DFT results

* orthorhombic Zr4Mo4Al3Ga in Amm2: mBEEF density of states within about 0.4 eV of the Fermi level 0.522 states/eV per atom
* cadmium germanium diphosphide chalcopyrite, +0.5% biaxial strain in the (001) plane: revTPSS calculated smallest direct gap 0.952 eV [experimental value: unstrained CdGeP2 (I-42d): band gap = 1.8 eV (0 K)]
* Sc2TiS4 in Cmmm, on the lattice of Sc2HfS4: PBEsol+SOC density of states within about 0.2 eV of the Fermi level 0.615 states/eV per atom, largest spin moment on one atom 0.385 μB, largest orbital moment on one atom, in size 0.008 μB
* Hf2Mo in Cmcm, -1% uniaxial strain along [010]: optB86b-vdW density of states within about 0.2 eV of the Fermi level 1.102 states/eV per atom
* Mo5Ir in Cmmm: PET-OMat-S (machine-learned potential) formation energy 0.07 eV per atom
* orthorhombic Rb2AuBr in Cmcm: WC (remark: without LO-TO splitting) highest zone-center phonon frequency 119 cm⁻¹
* C15 Laves phase TaV2, +1.6% biaxial strain in the (111) plane: r2SCAN meta-GGA calculated band gap 0.00 eV [experimental value: unstrained TaV2 (C-15, Fd-3m): band gap = 0 eV (a metal, no gap)]
* trigonal HfZr2S4Se2 in P-3m1: HSE06+D3(BJ) volume 22.1 Å³ per atom